According to RPBE on r2SCAN geometries, Rh-for-Ru substitution in amorphous Ru50Zr50 (average over sites) (remark: the same calculation in r2SCAN missed its lab check; a learned potential made the glass; sites were chosen for an easy hop of the host's atom) has a vacancy-hop activation energy relative to Ru self-diffusion (migration barrier difference minus binding energy) of -0.08 eV.

According to PBEsol on r2SCAN geometries, Al on Ru's site in amorphous Ru72B28 (mean over sites) (remark: the same calculation in r2SCAN missed its lab check; a learned potential made the glass; some hops differ from the host atom's; sites were chosen for an easy hop of the host's atom) has a vacancy-hop activation energy relative to Ru self-diffusion (migration barrier difference minus binding energy) of -0.64 eV.

At the PBEsol on r2SCAN geometries level, Ta on Ru's site in amorphous Ru50Ta50 (mean over sites) (remark: the same calculation in r2SCAN missed its lab check; a learned potential made the glass; only 2 sites gave a value; sites were chosen for an easy hop of the host's atom) shows a vacancy-hop activation energy relative to Ru self-diffusion (migration barrier difference minus binding energy) of -0.32 eV.

According to PBEsol on r2SCAN geometries, Cu-for-Ru substitution in amorphous Ru50Ta50 (average over sites) (remark: the same calculation in r2SCAN missed its lab check; a learned potential made the glass; only 2 sites gave a value; sites were chosen for an easy hop of the host's atom) has a vacancy-hop activation energy relative to Ru self-diffusion (migration barrier difference minus binding energy) of 0.10 eV.

At the PBEsol on r2SCAN geometries level, Mg on Ru's site in amorphous Ru50Ta50 (mean over sites) (remark: the same calculation in r2SCAN missed its lab check; a learned potential made the glass; only 1 site gave a value; sites were chosen for an easy hop of the host's atom) shows a vacancy-hop activation energy relative to Ru self-diffusion (migration barrier difference minus binding energy) of -0.68 eV.

According to r2SCAN, W on Ru's site in amorphous Ru72B28 (mean over sites) (remark: this method missed its lab check; a learned potential made the glass; other atoms move most in some hops; sites were chosen for an easy hop of the host's atom) has a vacancy-hop activation energy relative to Ru self-diffusion (migration barrier difference minus binding energy) of -0.05 eV.

At the r2SCAN level, Al-for-Ru substitution in amorphous Ru50Zr50 (average over sites) (remark: this method missed its lab check; a learned potential made the glass; some hops differ from the host atom's; sites were chosen for an easy hop of the host's atom) shows a vacancy-hop activation energy relative to Ru self-diffusion (migration barrier difference minus binding energy) of 0.55 eV.

At the r2SCAN level, Ir on Ru's site in amorphous Ru70Ta30 (mean over sites) (remark: this method missed its lab check; a learned potential made the glass; sites were chosen for an easy hop of the host's atom) shows a vacancy-hop activation energy relative to Ru self-diffusion (migration barrier difference minus binding energy) of -0.01 eV.